Computed values

[r2SCAN] Ti₃CoS₆ (P3̄1c, #163): max. atomic-sphere spin moment ms = 1.78 μB
[r2SCAN] Mn₅LaSi₃ (Cmcm, #63): density of states at the Fermi energy = 0.55 per eV per atom
[r2SCAN] Ir₂RuNi₂ (Immm, #71): magnetization M = 0.27 μ_B/atom
[r2SCAN] AuNiLa (C2/m, #12): optical absorption per unit volume of a small spherical particle in water between 400 and 700 nm = 19 μm²/μm³, optical absorption per unit volume of a small spherical particle in water between 700 and 1350 nm = 5.4 μm²/μm³
[r2SCAN+rVV10 shifted to the HSE06 gap] In₂Zn₃S₆ (P3m1, #156): ordinary refractive index at 589 nm = 2.71, refractive index at 589 nm for light polarized along c = 2.62
[r2SCAN] AlV₂ (I4/mmm, #139): V/N = 14.1 A^3/atom
[r2SCAN] Ni₆CrTa (Pmm2, #25): incompressibility = 218 GPa
[r2SCAN+rVV10] NaGe3SbTe5 (R3m): formation energy per atom = -0.23 eV/atom